Computed values

| Formula | Symmetry | System | Theory | Average distance from each atom to its closest neighbor [angstrom] | Thickness t measured between outermost atomic centres [angstrom] | Average layer spacing d_avg [angstrom] |
|---|---|---|---|---|---|---|
| TiHfS2Se2 | Cm, no. 8 | two-dimensional crystal, 2-layer-thick film | PBE+D3(BJ) | 2.493 | 9.081 | 5.879 |